Formula & Symmetry & Case & Functional & Remark & Net magnetic moment [μB per atom] \\
\hline
VFeMnGeN & Fmmm & - & PBEsol & doubtful & 0.1 \\
Nb & - & (001) surface slab, ≈14 Å thick, Nb → Ti substitution at the outermost Nb sites & rMS-RPBEl & - & 0.6 \\
Cs2NiCl5 & I4mm & (100) surface, 18.0 Å film & HISS & - & 0.1 \\
Co2Pt2Ni3 & C2/m & (100) surface, 12.0 Å film & HSE12s & doubtful: the run may have ended in a false, metastable or unconverged electronic or spin state & 1.2 \\